Calculations on a freestanding sheet of Bi4SrBaO8 with HSEsol (remark: doubtful: it includes the strain energy of another functional's geometry) yield an alloy formation energy referenced to the corresponding SrBi2O4 and BaBi2O4 sheets of 4.894 meV/atom.